crystal	space group	theory	density [g/cm3]	E_hull (compound itself excluded from the hull) [meV atom⁻¹]	atomization energy per atom [eV per atom]
CsGeIBr2	P31	r2SCAN+rVV10	4.35	5	2.98